Computed values

Zr2Au2In (space group P4/mbm) by DFT (r2SCAN) => volume 20.6 Å3/atom
monoclinic ferric arsenate by r²SCAN+U => magnetization M 0.00 Bohr magnetons per atom
LiGeTaO5 (space group P21/c) by DFT (r2SCAN) => rate of change of the band gap with pressure 15.8 meV/GPa, calculated volumetric deformation potential of the energy gap -1.80 eV, calculated direct-gap volume deformation potential a_V -1.80 eV, bulk modulus of elasticity 114 GPa
ScRu6Ga5 (space group Cmmm) by DFT (r2SCAN) => DOS at the Fermi level 0.79 per eV per atom
YTiSi (space group P4/nmm) by DFT (r2SCAN) => d(log moment)/d(log volume) 0.49, bulk modulus of elasticity 93.5 GPa
rhombohedral Sc₂Pd₆B (space group R3̄m) by DFT (r2SCAN) => DOS at the Fermi level 0.35 per eV per atom
trigonal CsLiThBr₆ (space group P3̄1c) by r²SCAN+rVV10 => Br-site V_zz 5.84 ×10²¹ V/m², (V_xx − V_yy)/V_zz at the Br site 0.89, Br quadrupolar coupling magnitude 43.6 MHz, highest nuclear quadrupole resonance frequency of bromine 24.5 MHz
PbZr3O8 (space group I-42m) by GW (G₀W₀@r²SCAN) => calculated E_g^dir 3.83 eV, quasiparticle renormalization factor Z at the VBM 0.75, spectral weight of the quasiparticle peak at the CBM 0.80, calculated energy gap including spin-orbit interaction 3.76 eV, calculated direct band gap with SOC 3.86 eV
hexagonal CeUH₂Cl₄ (space group P6̄m2) by hybrid DFT (HSE06) => calculated energy gap 2.55 eV
Sc7In3 (space group Immm) by DFT (r2SCAN) => Sc–In nearest-neighbor distance 2.88 angstrom, shortest Sc–Sc bond length 3.11 angstrom
monoclinic Ba₂EuUO₆ (space group P2₁/c) by DFT (r2SCAN) => europium site moment 6.20 μB, uranium site moment 0.58 μB
monoclinic NbPtSe₄ (space group Cm) by r²SCAN+rVV10 => volume 22.4 Å3/atom
RbNaNpF6 (space group P-31c) by r²SCAN+U => ΔE_hull 60 meV/atom, ρ_calc 4.15 g/cm3
Sc2Te3 (space group C2/c) by r²SCAN+rVV10 => hole mass 6° off the c-axis 0.16 m₀, hole eff. mass (b direction) 0.30 m₀, m_h* (6° from a*) 0.38 m₀
trigonal Cs₂NaAlBr₆ (space group P3̄m1) by r²SCAN+rVV10 shifted to the HSE06 gap => static refractive index n(0) 1.78, high-frequency dielectric constant 3.15, index of refraction at 589 nm 1.81, birefringence in the long-wavelength limit 0.009, double refraction for 589 nm light 0.011, Abbe no. 35
tetragonal TbMn₂Si₂ (space group I4/mmm) by DFT (r2SCAN) => volume 16.6 Å3/atom
orthorhombic NbIr₆Zn₅ (space group Cmmm) by DFT (r2SCAN) => reflectance at a wavelength of 450 nm 52 %, reflectance at a wavelength of 550 nm 49 %, reflectance at a wavelength of 633 nm 48 %, reflectance at a wavelength of 650 nm 48 %
monoclinic Pr₄N₂Se₃ (space group C2/c) by hybrid DFT (HSE06) (remark: 4f levels left out) => calculated E_g^dir 2.16 eV
tetragonal Sr₂Pt₄ZnGe₃ (space group P4̄m2) by DFT (r2SCAN) => hyperbolic window width 0.00 eV, avg. Im ε_inter for λ from 800 to 2500 nm 34
orthorhombic LaMg₃In₂ (space group Immm) by DFT (r2SCAN) => bare Drude plasma energy 2.26 eV, minimum unscreened plasma energy over polarizations 2.10 eV, energy of the lowest plasmon mode 11.44 eV, plasmonic figure of merit −ε′/ε″ at 633 nm 0.16, fraction of incident sunlight absorbed by an opaque specimen 38 %, fraction of daylight transmitted by a 10-nm-thick film 17 %
Sr3Pt2Cu4 (space group C2/m) by DFT (r2SCAN) => ħω_p 3.90 eV, rms Fermi velocity ⟨v_F²⟩^(1/2) 6.51 ×10⁵ m/s, resistivity–mean free path product (ρλ) 21.9 ×10⁻¹⁶ Ω m², smallest principal plasma frequency 3.17 eV, maximum plasma frequency 4.63 eV, ρ_0λ along the best axis 15.6 ×10⁻¹⁶ Ω m²
tetragonal BaBi₂Sb (space group P4/mmm) by r²SCAN+rVV10 => reflectance at a wavelength of 450 nm 65 %, reflectance at a wavelength of 550 nm 73 %, reflectance at a wavelength of 633 nm 77 %, reflectance at a wavelength of 650 nm 78 %
tetragonal Ti₂RuCu (space group P4/mmm) by DFT (r2SCAN) => Ti-site V_zz 2.24 ×10²¹ V/m², (V_xx − V_yy)/V_zz at the Ti site 0.44, Ti quadrupolar coupling magnitude 13.4 MHz, highest nuclear quadrupole resonance frequency of titanium 2.81 MHz, Ru-site V_zz -2.92 ×10²¹ V/m², (V_xx − V_yy)/V_zz at the Ru site 0.00
RbHfSe2F (space group P21/m) by hybrid DFT (HSE06) => calculated energy gap 2.15 eV